Computed values

r2SCAN on HSE06 geometries predicts that a vacancy of Si next to interstitial H in diamond cubic Si [Fd-3m] (charge 0, spin 1/2, about Cs symmetry, nucleus: Si with 4 Si at 2.35 to 2.36 Å, 5.89 Å from the atom with the most spin) (remark: the isotropic part lacks core polarization) has an isotropic hyperfine interaction with the ²⁹Si nucleus of -13.4 MHz and an anisotropic part b of the silicon-29 hyperfine interaction (where A∥ = a + 2b) of -1.95 MHz.